DFT (r2SCAN) run on Sc-Ta compound Sc2Ta (space group C2/m) finished: permittivity at 633 nm (ε1) = 2.2, permittivity at 633 nm (ε2) = 29
DFT (r2SCAN) run on Fe4Ru8Ga3Ge (iron ruthenium gallium germanide) (space group R-3m) finished: states at the Fermi level = 0.53 per eV per atom
r²SCAN+rVV10 shifted to the HSE06 gap run on FrAuBr3 (space group I4/mmm) finished: onset of direct absorption at 10 per μm = 0.94 eV, direct absorption at 589 nm = 38 per μm, efficiency of an ideal solar cell 0.5 μm thick by direct absorption = 26.8 %
DFT (r2SCAN) run on ScHf2Cu4Si4 (scandium hafnium copper silicide) (space group Immm) finished: mean interband ε2 from 800 to 2500 nm = 23
r²SCAN+U run on GaAlCrF6 (space group C2) finished: electron mass (along b) = 10 m_e, electron mass (at 2° from [101]) = 17 m_e, electron mass (at 3° from [10−1]) = 39 m_e
DFT (r2SCAN) run on TiBiSbO6 (space group P-31c) finished: energy above hull = 27 meV/atom, cohesive energy = 5.04 eV/atom, density = 6.70 g/cm³, formation energy with spin-orbit coupling = -2.027 eV/atom
r²SCAN+U run on sodium hexafluoronickelate(III) (space group P21/c) finished: mean Bader basin volume (Na) = 8.1 Å³, mean Bader basin volume (Ni) = 7.0 Å³, mean Bader basin volume (F) = 14.8 Å³
r²SCAN+rVV10 run on TlGa3I4 (thallium gallium iodide) (space group Cmmm) finished: electron mass (along a) = 0.27 m_e, electron mass (along c) = 0.31 m_e, electron mass (along b) = 0.36 m_e
DFT (r2SCAN) run on K2SeO4 (space group Pnma) finished: mean electron effective mass = 0.60 electron masses
DFT (r2SCAN) run on Mg-Zn-Al compound Mg14ZnAl (space group Amm2) finished: quadrupole coupling size (Al) = 3.48 MHz, highest NQR line (Al) = 1.03 MHz
r²SCAN+U+rVV10 run on KTiI3 (potassium titanium iodide) (space group P1) finished: formation energy = -1.3 eV per atom
DFT (r2SCAN) run on Na3CeF8 (sodium cerium fluoride) (space group Pm-3m) finished: plasma frequency = 1.29 eV, rms Fermi velocity = 1.14 ×10⁵ m/s, resistivity times mean free path = 35.5 ×10⁻¹⁶ Ω m², spin polarisation of current = -100 %